- strontium selenite (space group Pnma), (100)-oriented surface, film 12.5 angstroms in thickness: TM E_vac − E_VBM 5.62 eV
- HgZn3S3Se (space group R3m), (11-20)-oriented surface, film 7.8 angstroms in thickness: DFT (PBEsol) E_vac − E_VBM 5.86 eV
- MgHgSe2 (space group Pna2_1), (100)-oriented surface, film 11.1 angstroms in thickness: hybrid DFT (HSE06) E_vac − E_VBM 6.34 eV
- PbO2 (space group Pnnm), (010) surface, 12.5 Å film: hybrid DFT (HSE06) E_vac − E_VBM 8.54 eV
- Ra2CaWO6 (space group Fm-3m), (110) surface, 6.0 Å film: DFT (r2SCAN) E_vac − E_VBM 5.08 eV
- cobalt antimonate (space group P-31m), (10-10)-oriented surface, film 9.0 angstroms in thickness: DFT (r2SCAN) (remark: not the ground state) E_vac − E_VBM 6.84 eV
- GaI2 (space group C2), (100) surface, 12.4 Å film: DFT (PBEsol) E_vac − E_VBM 6.28 eV
- NaAcPo2 (space group R-3m), (10-10)-oriented surface, film 8.3 angstroms in thickness: hybrid DFT (HSE06) E_vac − E_VBM 4.68 eV